First-principles data

reaction MoOF4(g) + 5/3 CH3CH(CH3)OH(g) → Mo(s) + 3/2 CH3C(CH3)O(g) + 1/2 CO2(g) + 1/6 H2O(g) + 4 HF(g)
functional: optB88-vdW//rev-vdW-DF2
remark: this method missed its lab check, putting depositions too far uphill
reaction energy from total electronic energies: 3.27 eV
Gibbs free energy of reaction at 200 °C and 1 bar partial pressure of each gas: 0.64 eV
Gibbs free energy of reaction at 300 °C and 1 bar partial pressure of each gas: 0.14 eV
Gibbs free energy of reaction at 400 °C and 1 bar partial pressure of each gas: -0.36 eV

reaction Cu(hfac)(cod)(g) + 4 O2(g) + 5/3 NH3(g) → Cu(s) + cod(g) + 5 CO2(g) + 5/6 N2(g) + 6 HF(g), cod: 1,5-cyclooctadiene, hfac: hexafluoroacetylacetonate
functional: rev-vdW-DF2
remark: this method missed its lab check, putting depositions too far uphill
reaction energy from total electronic energies: -17.85 eV
Gibbs free energy of reaction at 200 °C and 1 bar partial pressure of each gas: -22.33 eV
Gibbs free energy of reaction at 300 °C and 1 bar partial pressure of each gas: -23.21 eV
Gibbs free energy of reaction at 400 °C and 1 bar partial pressure of each gas: -24.10 eV

the reaction WF6(g) + 3 HCOOH(g) → W(s) + 3 CO2(g) + 6 HF(g)
functional: RPBE//rev-vdW-DF2
remark: this method missed its lab check, putting depositions too far uphill
reaction energy from total electronic energies: 2.13 eV
Gibbs free energy of reaction at 200 °C and 1 bar partial pressure of each gas: -1.22 eV
Gibbs free energy of reaction at 300 °C and 1 bar partial pressure of each gas: -1.87 eV
Gibbs free energy of reaction at 400 °C and 1 bar partial pressure of each gas: -2.53 eV

reaction Ru(PhEt)(chd)(g) + 5/2 (CH3)3CNH2(g) → Ru(s) + 43/4 C2H4(g) + 5/2 HCN(g), PhEt: ethylbenzene, chd: 1,3-cyclohexadiene
functional: rev-vdW-DF2
remark: this method missed its lab check, putting depositions too far uphill
reaction energy from total electronic energies: 11.99 eV
Gibbs free energy of reaction at 200 °C and 1 bar partial pressure of each gas: 3.11 eV
Gibbs free energy of reaction at 300 °C and 1 bar partial pressure of each gas: 1.47 eV
Gibbs free energy of reaction at 400 °C and 1 bar partial pressure of each gas: -0.15 eV

reaction NiCp2(g) + 25/2 O2(g) → Ni(s) + 10 CO2(g) + 5 H2O(g)
functional: r2SCAN+rVV10//rev-vdW-DF2
remark: this method missed its lab check, putting depositions too far uphill
reaction energy from total electronic energies: -52.92 eV
Gibbs free energy of reaction at 200 °C and 1 bar partial pressure of each gas: -53.17 eV
Gibbs free energy of reaction at 300 °C and 1 bar partial pressure of each gas: -53.31 eV
Gibbs free energy of reaction at 400 °C and 1 bar partial pressure of each gas: -53.45 eV